Calculated properties

Si-N bond breaking by H<sub>3</sub>PO<sub>4</sub>(aq) in SiCN modeled as a SiF<sub>3</sub>-NHSi(CH<sub>3</sub>)<sub>3</sub> cluster, 3 additional explicit water molecules, 1 M etchant, associative pathway, not the lowest path found by ωB97M-V/C-PCM//B3LYP-D4 (remark: this method missed its lab check; rough, as a constrained structure stands in for a saddle; ωB97M-V's Si-N barriers are far below those from measured etch rates) → Gibbs energy barrier at 25 °C (largest rise from the reactants or any minimum reached first) 68.0 kJ/mol
the aqueous cleavage of the Hf-N bond of Hf(NH2)3-NHHf(NH2)3 (a cluster model of a nitrogen-rich nitride of Hf) by F⁻, 3 further explicit waters, etchant at 1 mol/L, an alternative to the lowest path found, a path on which the metal first binds the new group by LC-ωPBE-D3(BJ)/SMD//B3LYP-D4 (remark: this method missed its lab check; rough, as a constrained structure stands in for a saddle; the metal has fewer neighbors than in many solids, so may react far more easily than its film; the metal may hold too few waters; ωB97M-V's barriers on metals are below measured ones; forms with a further bridge, which can be much lower, were left out) → Gibbs energy barrier at 25 °C (largest rise from the reactants or any minimum reached first) 67.8 kJ/mol
aqueous cleavage of the Si-O bond of Si(C<sub>2</sub>H<sub>5</sub>)(CH<sub>3</sub>)<sub>2</sub>-OSiH<sub>3</sub> (a cluster model of a silylated oxide or low-k film) by acid hydrolysis with H<sub>3</sub>O⁺, adduct-free direct pathway, 1 M etchant, 3 added explicit waters by ωB97M-V/SMD//B3LYP-D4 (remark: this method missed its lab check; probably too high, as the hydronium must stay beside the bond) → Gibbs energy barrier at 25 °C (largest rise from the reactants or any minimum reached first) 97.6 kJ/mol, log10 of the Eyring rate per bond in s⁻¹ (25 °C, 1 mol/L of etchant) -4.3, log10 of the second-order Eyring rate constant per bond in L mol⁻¹ s⁻¹ (25 °C, dilute limit) -4.3
the aqueous cleavage of the Si-O bond of Si(OSiH3)3-OSiH3 (a cluster model of SiO2) by HF with HCl, 3 further explicit waters, etchant at 1 mol/L, its parts already together, an alternative to the lowest path found, associative path by PBE0-D3(BJ)/SMD//B3LYP-D4 (remark: this method missed its lab check) → Gibbs energy barrier at 25 °C (largest rise from the reactants or any minimum reached first) 85.7 kJ/mol
H<sub>3</sub>PO<sub>4</sub>-mediated aqueous cleavage of the Hf-O bond, doped/mixed HfO<sub>2</sub> cluster model Hf(OH)<sub>3</sub>-OTi(OH)<sub>3</sub>, explicit solvation by 3 further H2O, 1 mol dm⁻³ etchant, mechanism in which the metal first coordinates the new ligand by ωB97M-V/SMD//B3LYP-D4 (remark: this method missed its lab check; the metal has fewer neighbors than in many solids, so may react far more easily than its film; the metal may hold too few waters; ωB97M-V's barriers on metals are below measured ones; forms with a further bridge, which can be much lower, were left out) → Gibbs energy barrier at 25 °C (largest rise from the reactants or any minimum reached first) 68.1 kJ/mol, log10 of the Eyring rate per bond in s⁻¹ (25 °C, 1 mol/L of etchant) 0.9
Si–C bond cleavage by HF in the low-k organosilicate cluster model Si(OH)<sub>3</sub>-CH<sub>3</sub> in aqueous solution, 4 additional explicit water molecules, 1 M etchant, associative pathway, not the lowest path found by DLPNO-CCSD(T)/CBS//B3LYP-D4 plus ωB97M-V/SMD solvation (remark: this method missed its lab check) → Gibbs energy barrier at 25 °C (largest rise from the reactants or any minimum reached first) 177.2 kJ/mol
aqueous cleavage of the Si-H bond of SiH-H on an edge of a ten-atom cage cut from silicon and capped with H, as on a (100) face (a cluster model of silicon) by HF2⁻ with NH4⁺, associative reaction path, 1 M etchant as a preformed complex, 3 added explicit waters by ωB97M-V/C-PCM//B3LYP-D4 (remark: this method missed its lab check) → Gibbs energy barrier at 25 °C (largest rise from the reactants or any minimum reached first) 90.6 kJ/mol, log10 of the Eyring rate per bond in s⁻¹ (25 °C, 1 mol/L of preassociated etchant) -3.1
aqueous cleavage of the Ge-Si bond of Ge(OH)-Si at a corner of a ten-atom cage cut from silicon and capped with H, as on a (111) face, with Si elsewhere (a cluster model of SiGe) by water, 3 additional explicit water molecules, pure water, direct pathway without an adduct by r2SCAN-D4/SMD//B3LYP-D4 (remark: this method missed its lab check; ωB97M-V's barriers for Ge and SiGe are far above those from measured etch rates) → Gibbs energy barrier at 25 °C (largest rise from the reactants or any minimum reached first) 141.9 kJ/mol, log10 of the Eyring rate per bond in s⁻¹ (25 °C, in pure water) -12.1
wet-etch step in which aqueous F⁻ breaks the Ti-O bond of the TiO<sub>2</sub> cluster model Ti(OH)F<sub>2</sub>-OTi(OH)<sub>3</sub>, 3 additional explicit water molecules, 1 M etchant, alternative to the lowest pathway found, incoming group binds to the metal first by r2SCAN-D4/SMD//B3LYP-D4 (remark: this method missed its lab check; rough, as a constrained structure stands in for a saddle; the metal has fewer neighbors than in many solids, so may react far more easily than its film; the metal may hold too few waters; ωB97M-V's barriers on metals are below measured ones; forms with a further bridge, which can be much lower, were left out) → Gibbs energy barrier at 25 °C (largest rise from the reactants or any minimum reached first) 54.4 kJ/mol
the aqueous cleavage of the Si-O bond of Si(OH)3-OC(O)CH3 (a cluster model of deposited SiO2) by OH⁻, 3 further explicit waters, etchant at 1 mol/L, an alternative to the lowest path found, associative path by r2SCAN-D4/SMD//B3LYP-D4 (remark: this method missed its lab check) → Gibbs energy barrier at 25 °C (largest rise from the reactants or any minimum reached first) 52.7 kJ/mol
Si–N bond cleavage in the silicon nitride cluster model Si(OH)3-NHSi(OH)3 by HF with H3PO4 in aqueous solution, reactants plus 3 explicit H2O, preformed etchant complex conc. 1 M, associative mechanism by r2SCAN-D4/SMD//B3LYP-D4 (remark: this method missed its lab check; rough, as its top isn't a saddle; ωB97M-V's Si-N barriers are far below those from measured etch rates) → Gibbs energy barrier at 25 °C (largest rise from the reactants or any minimum reached first) 12.8 kJ/mol, log10 of the Eyring rate per bond in s⁻¹ (25 °C, 1 mol/L of preassociated etchant) 10.5
wet-etch step in which aqueous F⁻ breaks the Ge-O bond of the GeO<sub>2</sub> cluster model Ge(OGeH<sub>3</sub>)<sub>2</sub>(OH)-OGeH<sub>3</sub>, 3 additional explicit water molecules, 1 M etchant, associative mechanism by PBE0-D3(BJ)/SMD//B3LYP-D4 (remark: this method missed its lab check) → Gibbs energy barrier at 25 °C (largest rise from the reactants or any minimum reached first) 77.4 kJ/mol, log10 of the Eyring rate per bond in s⁻¹ (25 °C, 1 mol/L of etchant) -0.8
SiH<sub>3</sub>-GeH<sub>3</sub> + HF<sub>2</sub>⁻ + NH<sub>4</sub>⁺ reaction (aqueous, Si-Ge cleavage, SiGe cluster model), associative reaction path, 1 M etchant as a preformed complex, 3 added explicit waters by ωB97M-V/SMD//B3LYP-D4 (remark: this method missed its lab check; rough, as its top isn't a saddle; ωB97M-V's barriers for Ge and SiGe are far above those from measured etch rates) → Gibbs energy barrier at 25 °C (largest rise from the reactants or any minimum reached first) 81.1 kJ/mol, log10 of the Eyring rate per bond in s⁻¹ (25 °C, 1 mol/L of preassociated etchant) -1.4
the aqueous oxidation of the Si-H bond of SiH3-H by H2O2 with HCl, 3 further explicit waters, etchant at 1 mol/L, its parts already together, one-step oxidation by ωB97M-V/C-PCM//B3LYP-D4 (remark: this method missed its lab check; another saddle is lower in this method) → Gibbs energy barrier at 25 °C (largest rise from the reactants or any minimum reached first) 151.6 kJ/mol, log10 of the Eyring rate per bond in s⁻¹ (25 °C, 1 mol/L of preassociated etchant) -13.8
oxidation of the Si-Si bond of cluster-model silicon, SiH<sub>3</sub>-SiH<sub>3</sub>, by Br<sub>2</sub> in water, 3 extra explicit waters, c(etchant) = 1 mol/L, oxidation in one step by ωB97M-V/C-PCM//B3LYP-D4 (remark: this method missed its lab check) → Gibbs energy barrier at 25 °C (largest rise from the reactants or any minimum reached first) 90.1 kJ/mol, log10 of the Eyring rate per bond in s⁻¹ (25 °C, 1 mol/L of etchant) -3.0
the aqueous cleavage of the In-N bond of In(OH)2(H2O)-NHIn(OH)2(H2O) (a cluster model of InN) by HF2⁻, 3 further explicit waters, etchant at 1 mol/L, an alternative to the lowest path found, a path on which the metal first binds the new group by r2SCAN-D4/SMD//B3LYP-D4 (remark: this method missed its lab check; the metal has fewer neighbors than in many solids, so may react far more easily than its film; the metal may hold too few waters; ωB97M-V's barriers on metals are below measured ones; forms with a further bridge, which can be much lower, were left out) → Gibbs energy barrier at 25 °C (largest rise from the reactants or any minimum reached first) 59.3 kJ/mol